Computed values

formula  symmetry  functional  E_form [eV atom⁻¹]
Cd4ZnS4Se  R3m  PET-MAD-S 1.6 (machine-learned potential)  -0.84
W2MoVO8  Cmm2  r2SCAN meta-GGA  -2.23
Ti₃Pd₂PtIn₃  P6̄2m, hexagonal  r2SCAN meta-GGA  -0.54
Ti₂In₃  P4/m, tetragonal  PET-OMat-S (machine-learned potential)  -0.12